Calculated properties

Task: estimate the GGA-PBE result for Cu1 W1 (#51).
Answer: E_form 0.4 eV/atom

Task: estimate the r²SCAN result for ordered Hf0.25Zr0.5Ti0.25O2 (#21).
Answer: a 5.574 Å, lattice constant b 10.42 Å, unit cell dimension c 5.580 Å, volumetric mass density 5.502 g/cc, mean nearest-neighbor separation 2.012 Å and smallest first-neighbour distance of hafnium 2.070 Å

Q: What does RPBE give for rutile magnesium fluoride (#136)?
A: The calculated lowest direct bandgap is 7.245 eV.
Experiment gives it a band gap of 12.2 eV.

Task: estimate the r²SCAN result for C2 N3 Nb3 Ta2 (#38) (+2% biaxial strain in the (001) plane).
Answer: first-shell N bond distance (max.) 2.299 Å and strain perpendicular to the (001) plane -1.129 %